Q: What does HSE06 hybrid DFT give for AuPbBi (P3m1) (-1% biaxial strain in the (0001) plane)?
A: The near-Fermi-level density of states (DOS, window half-width ≈ 0.2 eV) is 0.378 states/eV per atom and the Fermi-surface average of vF is 10.34 10⁵ m/s.

Q: What does M11-L give for Mo₂ReS₄Se₂ (Cm) (at 4 GPa)?
A: The near-Fermi-level density of states (DOS, window half-width ≈ 0.2 eV) is 0.521 states/eV per atom.

Q: What does r2SCAN meta-GGA give for Sc₅Mn₄Cu (P4/mmm)?
A: The near-Fermi-level density of states (DOS, window half-width ≈ 0.2 eV) is 1.194 states/eV per atom, the DOS spin polarization near EF is -51.12 % and the maximum atom-resolved spin moment is 3.367 Bohr magnetons.

Task: estimate the vdW-DF-cx result for Pd2Pt6Si (Immm) (-1.5% uniaxial strain along [010]).
Answer: near-Fermi-level density of states (DOS, window half-width ≈ 0.2 eV) 1.043 states/eV per atom